Simulation summary

| Compound | Method | Theoretical density [g/cm^3] | Energy above the lowest-energy combination of other phases [meV/atom] | Atomization energy per atom [eV/atom] |
|---|---|---|---|---|
| L21 AlFe2Ta | r²SCAN | 10.52 | -36 | 5.51 |